Computed values

r2SCAN+rVV10//rev-vdW-DF2 gives the reaction Ni(Cp)* + H* → Ni* + CpH* on Ni(111) (remark: the same calculation in rev-vdW-DF2 missed its lab check; a lower path, on which other bonds change too, may exist; only an estimate, as no saddle converged) a transition-state energy relative to the separately adsorbed reactants of 1.51 eV. r2SCAN ΔSCF on r2SCAN+rVV10 geometries gives an Al atom (bonded to 2 C and Cl, and to N of the surface) of intact adsorbed AlMe2Cl on AlN(0001) with 75% NH2 and 25% NH3 on the top-layer Al sites (surface coverage 1.00 nm⁻²) (remark: its lab check passed, but had no case like this; the slab has an unscreened polarization field; the slab's own field lowers the top's lines by roughly 0.55 eV against the substrate's; its calibration, in a metal, may not carry over) an Al 2p3/2 binding energy (referenced to the vacuum level of the adsorbate-free surface, calibrated to one measured line) of 77.09 eV. ωB97M-V//ωB97X-D3(BJ) gives the gas-phase dissociation SiMe(OEt)3⁺ → Si(OEt)3 + CH3⁺ (remark: not checked against measurements) a fragmentation energy at 0 K of 4.72 eV. optB86b-vdW gives a parallel bilayer of PtSe2 on ZrS2 midway between AbC AbC and AbC BcA stacking (stacking sequence read from the bottom up, capital letters denote anions, lattice-matched by strain) (remark: not checked against measurements) an electrostatic potential of the top vacuum region relative to the bottom one of 97.4 mV. DD-RSH-CAM gives C on Si's site in HfSiO4 (I41/amd) a transition level ε(-2/0) measured from the VBM of 6.74 eV and a transition level ε(-2/0) measured down from the CBM of 2.12 eV. r2SCAN+rVV10 gives a free-standing (111) film of 5 cation layers cut from monoclinic (P21/c) Hf0.5Zr0.5O2 (Hf and Zr in alternate planes, with 3 H2O taken up on each face per 49 Å² cell) (remark: not checked against measurements; sensitive to the arrangement of H) a mean cation–O bond length for 3-coordinate O on the lower-vacuum-level side of 2.13 Å, a ⟨q_Bader⟩ of O bound to 3 cations at the lower-E_vac surface of -1.32 e, a mean cation–O bond length for 4-coordinate O on the lower-vacuum-level side of 2.18 Å, a ⟨q_Bader⟩ of O bound to 4 cations at the lower-E_vac surface of -1.36 e, a mean bond length of OH with 1 nearest-neighbour cation at the face of lower vacuum energy of 2.11 Å and an atoms-in-molecules (AIM) charge averaged over OH species bonded to 1 cation on the face with the lower-lying vacuum level of -0.68 e. r2SCAN predicts that Si3Ge (P-4m2) with Te on 2.08% of the Ge sites (2.5×10²⁰ cm⁻³) (ordered alloy, periodic array of neutral dopants, at the undoped r2SCAN lattice, no spin-orbit coupling) (remark: the same calculation in HSE06 missed its lab check) has an optical effective mass of the undoped host in the rigid-band approximation at the same electron concentration of 0.433 m0 and an unscreened intraband plasma energy ħω_p of the dopant-free host with the Fermi level rigidly shifted to the same electron density of 1.27 eV. CCSD(T)//ωB97X-D3(BJ) gives the gas-phase dissociative ionization e⁻ + Hdmae → NMe2⁺ + CH2CH2OH + 2 e⁻ (parent molecule: 2-dimethylaminoethanol) (remark: a ground state's spin is unsure; the ion is taken intact, though it has a lower isomer) a thermochemical threshold at 0 K of 12.39 eV. HISS gives a germanium substitutional on zirconium in monoclinic O2Zr (P2_1/c) (overall spin moment 1 μB when the defect charge is -1, 0 μB when it is -2) (remark: one charge is never the lowest (negative U); this method missed its lab check) a transition level ε(-2/-1) measured from the VBM of 4.17 eV and a transition level ε(-2/-1) measured down from the CBM of 1.97 eV. r2SCAN predicts that Ga on Si's site next to interstitial H in 4H-SiC (P63mc) (4H polytype, charge 0, C1 symmetry, local vibrational mode: the highest of 3, mainly a stretch of C-H) (remark: rough, as the stretch pulls hard on its neighbours) has a change in harmonic wavenumber upon deuteration at the defect's H site of -795.0 cm^-1, a harmonic H/D frequency ratio with the defect's H replaced by D of 1.367 and a Δν_harm (¹²C→¹³C, one C at 1.10 Å from defect H) of -7.4 cm^-1. r2SCAN+rVV10 gives a single CH4 molecule interacting with a perfect freestanding hexagonal SiO2 bilayer (saddle-point configuration for penetration) a highest harmonic wavenumber of the guest with the sheet frozen of 3417 cm^-1, an ω_harm of the guest (2nd highest mode, fixed sheet) of 3323 cm^-1, a 3rd highest harmonic vibrational frequency of the guest (sheet fixed) of 3291 cm^-1, a guest harmonic frequency ω (4th highest mode, fixed sheet) of 3109 cm^-1, a guest harmonic frequency ω (5th highest mode, fixed sheet) of 1604 cm^-1 and a guest harmonic frequency ω (6th highest mode, fixed sheet) of 1574 cm^-1. LAK on r2SCAN geometries gives an O atom (bonded to 1 In, 1 Ga and 2 Zn; 2.61 Å from the defect) at an O vacancy holding one H (charge -1; as H on metal; the missing O was bonded to 1 In, 2 Ga and 1 Zn; nearest metals Ga at 2.0 Å, Zn at 2.0 Å, Ga at 2.2 Å, In at 2.4 Å and Zn at 3.3 Å) in InGaZnO4 (amorphous) (remark: such values missed their lab check; a learned potential made the glass; it may ionize in a larger cell; metals trap two of the electrons, and in HSE06 such forms are almost never as stable as charge +1) a ¹⁷O quadrupolar coupling constant C_Q of 3.56 MHz.